DFT results

When Cr on In's site in InAl3As4 (P-43m) (an ordered alloy, with the pure elements as reservoirs) is calculated with rev-vdW-DF2 with HSE06 band edges (remark: not checked against measurements), the formation energy ΔEf with the Fermi level at the center of the bandgap is 1.49 eV and the most stable charge state with the Fermi level at midgap is 0.00 e.

When the complex formed by a Si substitutional on In and a vacant P site in zinc-blende InP (charge 0, Cs symmetry, local vibrational mode: the highest of 6) is calculated with RPBE at r²SCAN's lattice, the vibrational wavenumber in the harmonic approximation using a cell with 64 sites and a single k point is 376 cm⁻¹.